r²SCAN predicts that Rh3Sn (space group I4/mmm) has a Curie point temperature of 167 K, a magnetic ordering temperature in the mean-field approximation of 202 K, a Weiss temperature of 202 K and a magnon energy bandwidth of 153 meV.
r²SCAN predicts that V5Mn4Fe (space group P4/mmm) (remark: may be wrong, to judge by measurements) has a Curie point temperature of 2650 K, a magnetic ordering temperature in the mean-field approximation of 3670 K, a Weiss temperature of -6680 K and a magnon energy bandwidth of 934 meV.
r²SCAN gives cubic Ta6MnAl (space group Pm-3) a Curie point temperature of 740 K, a magnetic ordering temperature in the mean-field approximation of 887 K, a Weiss temperature of 887 K and a magnon energy bandwidth of 199 meV.
r2SCAN+U predicts that monoclinic VSb2F8 (space group C2/c) has a Curie point temperature of 0.81 K, a magnetic ordering temperature in the mean-field approximation of 1.1 K, a Weiss temperature of 1.1 K, a magnon energy bandwidth of 0.29 meV, a magnon stiffness of 1.1 meV Å² and a magnetic exchange stiffness (A_ex) of 0.01 pJ/m.